Calculated properties

- S3 Sn1 Zr1 (space group Pnma): r2SCAN+rVV10 energy above the hull (EAH) 0.0 meV per atom, atomization energy per atom 5.04 eV/atom, theoretical density 4.24 g cm⁻³, ΔEf with SOC -1.297 eV/atom; vs observed: density = 4.302 g/cm³ (orthorhombic, calculated from X-ray cell)
- CaCu5-type YbNi5, (10-11)-oriented surface, outermost layer Ni, subsurface Ni and Ni and, on the other side, outermost layer YbNi2, subsurface Ni: DFT (r2SCAN) averaged surface energy E_surf 2.11 J/m2, mean tensile surface stress averaged over in-plane directions 1.7 N/m
- Ag1 O3 Ta1 (space group R-3c), carbon on the oxygen site (C_{O}): r2SCAN with HSE06 band edges (remark: further charges may be stable) spectral width of the emission at T = 300 K (h⁺ capture, initial q = -2) 0.51 eV
- Sr2H3I (space group P-3m1), (10-10) surface, ending in half a plane of HI over SrH, from the bulk band edges: hybrid DFT (HSE06) EA 1.85 eV